First-principles data

Formula; Space group; System; Theory; Remark; Result
gaseous AsMe2; -; name: dimethylarsenic; binary-encounter-Bethe (BEB) theory on Hartree-Fock orbitals with an ωB97M-V threshold; not checked against measurements; "electron-impact TICS at 50 eV 9.93 Å²; electron-impact TICS at 70 eV 10.2 Å²; electron-impact TICS at 100 eV 9.58 Å²; electron-impact TICS at 200 eV 7.27 Å²; electron-impact TICS at 500 eV 4.12 Å²; electron-impact TICS at 1000 eV 2.46 Å²"
Ti2N; P42/mnm; neutral Ti vacancy; optB86b-vdW on r²SCAN geometries; not checked against measurements; formation energy relative to bulk Ti 3.94 eV
F at the coincidence interface of Rh(111) with N-terminated TiN(111); -; one solute atom per 1.00 nm², matched at 16:13 surface cells, rotated by 13.9°, TiN strained by -0.4% and -0.4%; r2SCAN; "this method missed its lab check; an idealized interface, with no sites tried inside the TiN; a lower, rearranged form isn't counted; the host has moments that may be an artifact"; "effect of solute on work of separation, per solute atom, Rice-Wang (positive = cohesion-enhancing, negative = embrittling), Rh-side fracture surface carrying the solute -2.01 eV; areal change in interface separation energy caused by the solute, solute left on the Rh surface -0.32 J m-2"
N DB (two Si backbonds) + H near the Si2N2O/Si(001) interface; -; depth in a-Si2N2O = 0.4 Å, relative to interface 1; r2SCAN; "one site in one model; a lower structure may be missing; not checked against measurements"; binding energy (positive if bound) relative to interstitial H 4.5 Å into the amorphous Si2N2O (Fermi level at the VBM of Si) -0.62 eV